{"formula": "m-HfO2", "case": "In–N complex (In_Hf–N_O), charge +1, spin 1/2, on the O site with 3 Hf at a mean 2.08 Å, about C1 symmetry, nucleus: O with 1 N at 1.39 Å and 3 Hf at 2.24 to 2.29 Å, 1.39 Å from the atom with the most spin", "xc": "r²SCAN on HSE06 geometries", "e²qQ/h for ¹⁷O [MHz]": -11.6, "Voronoi spin population of the atom [electrons]": 0.114}